Na2InBiI6 (R3), Hf substituting for Bi, 1 in 4 by PBEsol => total spin moment ms of the cell 1 μB, largest on-site spin moment 0.393 μB